PdK2S2 [Cmc21, orthorhombic]
functional: vdW-DF3-opt1
remark: doubtful
hole conductivity effective mass (directional harmonic mean): 1.454 m_0

Y3Pd2Mg [P4/mmm]
functional: SG4
formation energy per atom: -0.6 eV atom⁻¹

WNb2TaS8 [P-6m2, hexagonal]
functional: PBEsol+DMFT
largest long-lived d-shell local moment in the paramagnetic state: 0.245 μ_B
highest instantaneous on-site magnetic moment of the d electrons: 1.690 μ_B
quasiparticle mass enhancement: 1.106

MAX-phase GaMo2C, -2.4% axial strain in the [0001] direction
functional: rSCAN
D(E) averaged from about 0.2 eV below to about 0.2 eV above E_F: 0.543 states/eV per atom